DFT results

With r2SCAN+rVV10, we obtain for the etch step (*Si)2(*SiH)CH + HCl(g) → (*Si)2CH2 + *SiHCl (HCl breaking the C-Si dimer bond; C in place of the reacting Si atom) on hydrogen-passivated Si(100)-2×1 surface with one hydrogen atom on each dimer atom (1.18 nm² cell) (remark: its k-points omit Γ, so the gap may be too wide) an energy of the highest occupied state of the initial slab, referenced to vacuum of -5.20 eV and a slab LUMO energy vs. vacuum before the reaction step of -3.55 eV. Calculations on the etch step (*O)2SiF2 + HF(g) + MeOH(g) → (*O)SiF3 + *OH + CH3OH(g) (HF breaking the Si-O back bond, with MeOH as the proton's relay; once the site has reacted with 1 HF) on amorphous SiO2 with 4.1 OH per nm² (at the Si that starts bonded to F at 1.57, F at 1.58, O at 1.60 and O at 1.61 Å, whose 1.61 Å bond breaks, 1.45 nm² cell) with r2SCAN+rVV10 (remark: one patch of a glass that a learned potential made; one site of one small amorphous model; the surface is metastable, as it has a lower form) yield an energy of the highest occupied state of the initial slab, referenced to vacuum of -8.03 eV, a slab LUMO energy vs. vacuum before the reaction step of -1.70 eV, a highest occupied eigenvalue of the reacted slab, referenced to the vacuum level, with no gas-phase products present of -8.17 eV and a lowest unoccupied energy level of the slab relative to vacuum after the reaction step and removal of any gaseous product of -1.75 eV.